Simulation summary

We ran r²SCAN+D3(BJ) on Ti2I5Br in Amm2 (+3% biaxial strain in the (001) plane, other dimensions held) and found that its mean biaxial stress (tension positive) is 1.207 GPa.

When Ga3B3As4Sb2 in P3m1 (-2.4% biaxial strain in the (0001) plane) is calculated with r2SCAN meta-GGA (remark: doubtful), the mean biaxial stress (tension positive) is -4.271 GPa.

When HgCd4O5 in C2/m ((001) biaxial strain, ε = +3.6%) is calculated with r2SCAN meta-GGA, the mean biaxial stress (tension positive) is 5.083 GPa.

When ζ′-SnAu5 ((0001) biaxial strain, ε = -3%) is calculated with HSE06 hybrid DFT, the mean biaxial stress (tension positive) is -7.147 GPa.

When Ru4RhHf5 in P4/mmm ((001) biaxial strain, ε = -2%) is calculated with r2SCAN meta-GGA, the mean biaxial stress (tension positive) is -7.982 GPa.

When Sb2InSn in P4/mmm ((001) biaxial strain, ε = -3%) is calculated with HISS, the mean biaxial stress (tension positive) is -6.027 GPa.

We ran r2SCAN meta-GGA on CuZn7 in Fmmm ((010) biaxial strain, ε = -1.5%) and found that its mean biaxial stress (tension positive) is -1.884 GPa.

When CrCsTe2 in R3m ((0001) biaxial strain, ε = +0.5%) is calculated with DFT (PBEsol), the mean biaxial stress (tension positive) is 0.349 GPa.

When Zr5SSe9 in P3m1 (-3% biaxial strain parallel to (0001), zero out-of-plane strain) is calculated with r²SCAN+D3(BJ), the mean biaxial stress (tension positive) is -4.966 GPa.

We ran DFT (PBEsol) on FeCo in C2/m ((001) biaxial strain, ε = +3%) (remark: doubtful) and found that its mean biaxial stress (tension positive) is 10.34 GPa.

We ran MACE-MPA-0 (machine-learned potential) on Ni2RhCr in F222 ((001) biaxial strain, ε = -2.4%) and found that its mean biaxial stress (tension positive) is -9.540 GPa.

We ran r2SCAN meta-GGA on NiNa2O2 in Immm ((100) biaxial strain, ε = -1.5%) and found that its mean biaxial stress (tension positive) is -3.018 GPa.

When CuNi2 in P-3m1 ((0001) biaxial strain, ε = -1.5%) is calculated with DFT (PBEsol), the mean biaxial stress (tension positive) is -7.084 GPa.

When SnBa6O8 in Fm-3m ((001) biaxial strain, ε = -1.5%) is calculated with DFT (PBEsol), the mean biaxial stress (tension positive) is -2.540 GPa.

We ran r2SCAN meta-GGA on Cu5AuAg2In6Sn2 in Fmm2 (+1.2% biaxial strain in the (010) plane) and found that its mean biaxial stress (tension positive) is 1.145 GPa.

When PoSe3 in Im-3m ((001) biaxial strain, ε = +2.25%) is calculated with DFT (PBEsol), the mean biaxial stress (tension positive) is 3.167 GPa.